Compound  Case  Theory  Remark  Adsorption energy before reaction (negative if bound) [eV]  Reaction energy (from the separated reactants to the product) [eV]
bare C54-TiSi2(001)  etch step HF(g) → F (on 1 Ti) + H (on 1 Si) (HF breaking its H-F bond), cell area 1.57 nm²  r2SCAN+rVV10  not checked against measurements; the surface is metastable, as it has a lower form  -0.73  -2.19
otherwise hydrogen-covered silicon (001)-(2×1) surface  reaction Si2H6(g) → Si2H5* + H* (dissociative adsorption; Si2H5 goes to the Ge atom and H to the Si atom) at the two atoms of one dimer (bare Si and bare Ge), surface supercell of 2.36 nm²  rev-vdW-DF2//r2SCAN+rVV10  not checked against measurements  -0.46  -2.01